a near-interface oxygen vacancy in the Al2O3/In-terminated InP(001) stack (0.1 Å into the amorphous Al2O3 from interface 1, the upper cation-terminated (001) face of InP against Al2O3, total charge 0, reaction: the O vacancy + H2 → 2 H on its cations) was studied in r²SCAN+rVV10 (remark: one path at one site in one model; the products have a lower arrangement; not checked against measurements), where its energy of the final state with respect to the neutral site plus free H2 equals 0.53 eV.